First-principles data

crystal & case & theory & remark & absolute IR intensity A per cell (E-field perpendicular to the surface) [km/mol] \\
\hline
otherwise H-terminated Si(001)-2×1 & band of the umbrella of CH3 bonded to Si (one mode per cell) at the reacting site after the step SiH3CH3(g) → SiH2CH3* + H* (at the two atoms of one dimer (bare Ge and bare Ge)), 2.4 nm² per periodic cell & rev-vdW-DF2 & not checked against measurements; the product may have lower forms & 0.0 \\
amorphous SiO2 surface with 4.1 OH groups per nm² & band of the Si-O stretch of O bonded to Hf and Si (mixed with the antisymmetric Hf-O stretch of O bonded to Hf and Si; Si-O stretch of OH bonded to Si; the lower in wavenumber of 2 such; one mode per cell) at the reacting site after the step O-H* + O-HfCl3* → (O)2HfCl2* + HCl (earlier: HfCl4 binds at O-H and loses Cl as HCl), 1.5 nm² per periodic cell & GGA-PBEsol & not checked against measurements; one small patch, and a learned potential made the glass; the product may have lower forms & 3.8 \\